At the harmonic transition-state theory on RPBE//rev-vdW-DF2 level, the Langmuir–Hinshelwood reaction between Mo(NH2)Cl5* and H* giving Mo(NH2)Cl4* and HCl* on Mo/N-terminated beta-Mo2N(001) (remark: a much lower path may exist; only an estimate, as no saddle converged) shows a log10 of the forward rate constant in s⁻¹ (200 °C, per site at unit coverages) of -1.9, a log10 of the forward rate constant in s⁻¹ (300 °C, per site at unit coverages) of 0.6, a log10 of the forward rate constant in s⁻¹ (400 °C, per site at unit coverages) of 2.3 and a log10 of the backward rate constant in s⁻¹ (300 °C, per site at unit coverages) of -7.3.